Simulation summary

When a Ga atom (bonded to 2 O at 1.81 to 1.85 Å, 1 N at 2.20 Å and 1 Si at 2.48 Å; 1.3 Å from the defect's centre; 1.4 Å into the amorphous SiO2 from the interface at the N face (000-1) of GaN) at an O vacancy (charge 0; 1.7 Å into the amorphous SiO2 from the interface at the N face (000-1) of GaN) in a stack of slab of GaN with SiO2-covered polar faces is calculated with HSE06 (remark: one small model of the interface), the intrinsic-atomic-orbital (IAO) charge of Ga (ground state) is 0.75 e.